First-principles data

[HISS] Ga on Si's site near the interface of amorphous SiO2 on amorphous InGaZnO4, 5.7 Å into the amorphous SiO2 from interface 2, at a site bonded to 4 O (remark: one site in one model; involves a charge at which the stack's own anions bond to each other; the same calculation in HSE06 missed its lab check): +1/-1 trap level above the valence band edge of amorphous InGaZnO4 = 1.63 eV